Simulation summary

Q: What does RPA@r2SCAN give for Mg4SeO3 in Pm-3m, no. 221 (remark: doubtful: the cell and its end members may not have kept one structure)?
A: The energy of mixing from MgO and MgSe in the Fm-3m structure is 550.7 meV/atom.